Simulation summary

Compound, Space group, System, Method, Result
Ti₂PtGe₂, P4/mbm, -, rev-vdW-DF2, density of states within about 0.4 eV of the Fermi level 0.715 states/eV per atom
Ga2Al2N3As, P1, "Si substituting for As (next to 1 Al and 3 Ga), 1 in 4", HSE12, density of states within about 0.4 eV of the Fermi level 0.032 states/eV per atom
Si₇C, Pm, "point defect As_{Si} (site 2 of 7), 1 in 28", r2SCAN+SOC, density of states within about 0.4 eV of the Fermi level 0.133 states/eV per atom
Sc₂IrCo, Fm3̄m, "point defect v_{Sc}×, 32-atom cell", DFT (r2SCAN), density of states within about 0.4 eV of the Fermi level 0.539 states/eV per atom; spin polarisation near the Fermi level -37.04 %; largest spin moment on one atom 1.371 μB